1. hcp nickel: PBEsol+SOC net spin moment 0.6 Bohr magnetons per atom; vs measured: Ni (fcc, Fm-3m): saturation moment per atom = 0.61 μB (298 K)
2. Ca3Y2MoO9 (P-3m1): revTPSS hole conductivity effective mass (directional harmonic mean) 1.460 m0
3. Pd4CoNiIn6 (I4/mmm): r2SCAN net spin moment 0.1 Bohr magnetons per atom
4. tetragonal Sc$_2$Ag$_2$Cu$_2$InGa (No. 115): HSE06 (remark: doubtful) isotropic shear modulus μ (Hill approximation) 35.45 GPa, aggregate Young's modulus Y (VRH) 94.82 GPa, isotropic Poisson ratio (VRH) 0.337, isotropic aggregate V$_P$ 4.402 km s⁻¹, aggregate shear-wave velocity V$_S$ 2.180 km s⁻¹, Debye temperature from elastic wave velocities 282.4 K
5. triclinic MgCdHg$_2$Se$_4$ (No. 2), +2.4% biaxial strain parallel to (010): HSE06 calculated electronic band gap 2.1 eV
6. tetragonal Sr$_2$ZrO$_2$Se$_2$ (No. 139), keeping the Sr$_2$ZrO$_2$S$_2$ lattice: CAM-B3LYP calculated smallest direct gap 5.435 eV, median optical excitation energy 10.36 eV
7. trigonal CoAgCu$_2$Al$_6$ (No. 156): HSE03+SOC N(E) within ~0.2 eV of E$_F$ 0.160 states/eV per atom
8. triclinic C$_2$H$_4$FNS (No. 2), at p = 3 GPa: LDA (remark: doubtful: this method may have relaxed the cell to another structure than the given one) V/N 9 Å³/atom
9. V7Rh (I4/mmm), -3% biaxial strain in the (001) plane: LDA (remark: doubtful: the average over energy may be far from the value at the Fermi level itself, and can even change the other way) N(E) within ~0.2 eV of E$_F$ 0.840 states/eV per atom
10. FeAu (R-3m), spins ferromagnetic: WC V/N 15 Å³/atom
11. orthorhombic VNO$_2$F$_6$ (No. 65): r2SCAN+D3(BJ) V/N 12 Å³/atom
12. monoclinic barium bismuth oxide (No. 12): HSE06 calculated smallest direct gap 1.994 eV